DFT results

We ran PET-OMAD-S (machine-learned potential) on a Zr_Sc center in Y5Sc4In4 (space group P-1) (1/8 substitution) and found that its substitution energy E_sub is 0.29 eV.
When the (010) face of AgZnGaS3 (space group Cm) (5.7 Å thick) is calculated with SevenNet-0 (machine-learned potential), the surface energy per unit area is 0.33 J m-2.
We ran r2SCAN on a Mn_W center in Ba2WO5 (space group Pnma) (1/4 substitution) and found that its unit-cell edge length a is 7.387 angstrom, its b is 5.764 angstrom, its lattice constant c is 11.42 angstrom, its average nearest-neighbor distance at the 6-coordinate dopant site is 1.910 angstrom and its change in average atomic volume is -0.966 %.
When the (010) face of BeZn3SeTe3 (space group Cm) (6.2 Å thick) is calculated with HSE06, the surface energy per unit area is 0.26 J m-2.
When a neutral V_Al center (12-fold site) in BaPt4Al6 (space group P-6m2) (supercell size: 33 atoms, reference: pure elements) is calculated with PBEsol, the defect formation enthalpy ΔH_f is 2.19 eV.
When Ir substituting for Pt (site 1 of 3) in Sr2HfPt4Ge3 (space group C222) (1 in 12) is calculated with PBEsol, the N(E) within ~0.4 eV of E_F is 0.539 states/eV per atom.
When an atomically thin sheet of CuP2BiSe6 (space group R-3) (2-layer slab) is calculated with rev-vdW-DF2, the E_vac − E_CBM is 4.55 eV.
When a Bi_Sb center in Ca2Pd6Sb3 (space group P31m) (1/9 substitution) is calculated with OFR2, the N(E) within ~0.4 eV of E_F is 0.396 states/eV per atom.